Simulation summary

LiInCu₄ (No. 216) was studied in r2SCAN, where its lowest zone-centre optic mode frequency (negative when imaginary) equals 90.33 1/cm.
Within PBEsol, Cd2Zn3SSe4 (R3m) (-1.5% biaxial strain in the (11-20) plane) is found to have a lowest zone-centre optic mode frequency (negative when imaginary) of 26.73 1/cm.